| formula | system | functional | remark | result |
|---|---|---|---|---|
| the aqueous cleavage of the Si-N bond of Si(OH)3-NHSi(OH)3 (a cluster model of silicon nitride) by HF2⁻ | 3 further explicit waters, etchant at 1 mol/L, associative path | LC-ωPBE-D3(BJ)/SMD//B3LYP-D4 | this method missed its lab check; the change with temperature is unreliable; ωB97M-V's Si-N barriers are far below those from measured etch rates | log10 of the Eyring rate per bond in s⁻¹ (80 °C, 1 mol/L of etchant) 3.6 |
| the aqueous cleavage of the Si-H bond of Si(SiH3)2(OH)-H (a cluster model of silicon) by F⁻ | 3 further explicit waters, etchant at 1 mol/L, associative path | LC-ωPBE-D3(BJ)/SMD//B3LYP-D4 | this method missed its lab check; the change with temperature is unreliable | log10 of the Eyring rate per bond in s⁻¹ (80 °C, 1 mol/L of etchant) -2.4 |
| breaking of the silicon-silicon bond in Si(SiH3)3-SiH3 (a molecular model of silicon) by the HF2⁻ ion in water | 3 additional explicit water molecules, 1 M etchant, associative mechanism | PBE0-D3(BJ)/SMD//B3LYP-D4 | this method missed its lab check; the change with temperature is unreliable | log10 of the Eyring rate per bond in s⁻¹ (80 °C, 1 mol/L of etchant) -9.9 |
| aqueous cleavage of the Ga-O bond of [Ga(H2O)5-OH2]³⁺ by water | model with 3 extra explicit waters, water-for-water substitution in pure water | DLPNO-CCSD(T)/CBS//B3LYP-D4 plus ωB97M-V/SMD solvation | this method missed its lab check; the change with temperature is unreliable; continuum solvation is poor at so high a charge; ωB97M-V's barriers on metals are below measured ones | log10 of the Eyring rate per bond in s⁻¹ (80 °C, in pure water) 5.5; log10 of the Eyring rate per bond in s⁻¹ (160 °C, in pure water) 6.8 |